DFT results

Q: What does harmonic transition-state theory on optB88-vdW//rev-vdW-DF2 give for the loss of one H atom from adsorbed CH₂NC to the Mo(111) surface, leaving CHNC* and H* (remark: the same calculation in rev-vdW-DF2 missed its lab check on barriers)?
A: The log10(kf/s⁻¹) at 200 °C is 9.6, the log10(kf/s⁻¹) at 300 °C is 10.2, the log10(kf/s⁻¹) at 400 °C is 10.6 and the log₁₀(k_−1/s⁻¹), reverse step, per site with θ = 1 for each reacting adsorbate, T = 300 °C is 6.4.